First-principles data

a study of an altermagnet's splitting in HSE06 (with r²SCAN's k-mesh correction) predicts that Fe2Se3 in R-3c (remark: from a coarse k-mesh) has a mean altermagnetic splitting in HSE06 of 0.132 eV.
r²SCAN predicts that the CoIr (10-10) surface in P6_3/mmc has a work function of 5.07 eV.
r²SCAN predicts that GaTa3N6 in P4/nmm has a magnetic moment of 0.00 μB/atom.
r²SCAN gives Li3In2Se4F in P-42_1m a volume of 22.7 Å³/atom.
r²SCAN+rVV10 gives Bi2MnTe4 in R-3m a shear modulus of 19 GPa and a Young's modulus of 47 GPa.
HSE gives LiAlCr4S8 in F-43m a calculated least direct gap of 2.71 eV.
r²SCAN gives Y3WN5 in P-43m a density of 6.32 g/cm³, an energy above competing phases of 179 meV/atom and a cohesive energy of 6.29 eV/atom.
r²SCAN predicts that In3Al2N5 in P3 has a formation energy of -0.64 eV/atom.
r²SCAN+rVV10 gives FePdSb2 in P-3m1 a bulk modulus of 97 GPa.
G0W0 from HSE06 predicts that Li7Nb2O9 in P-1 (start: HSE06) has a band gap by G0W0 from HSE06 of 4.14 eV, a least direct gap within one spin by G0W0 from HSE06 of 4.15 eV, a splitting of the conduction edge between the spins by G0W0 from HSE06 of 2.55 eV and a splitting of the valence edge between the spins by G0W0 from HSE06 of 0.06 eV.
r²SCAN+rVV10 gives RhZn3Sb3 in Pm a magnetic moment of 0.00 μB/atom.
HSE predicts that Ag4WO5 in P4212 has a formation energy of -0.89 eV/atom.